First-principles data

Crystal, Symmetry, Theory, Result
CoPt3, Pm-3m, r2SCAN, shear modulus μ 96 GPa; Young's modulus of elasticity 255 GPa
cesium platinum sulfide Cs2Pt3S4, "P63/mmc, no. 194", r2SCAN with spin-orbit coupling, "spin splitting at the top of the valence band with the r2SCAN meta-GGA 0.000 meV; valence-band-edge Rashba constant calculated with r²SCAN 0.00 eV Å; r²SCAN spin-splitting energy ΔE at the CBM 0.000 meV; Rashba parameter at the conduction band minimum (r2SCAN) 0.00 eV Å; ΔE_valley (VBM, r2SCAN) 0.000 meV"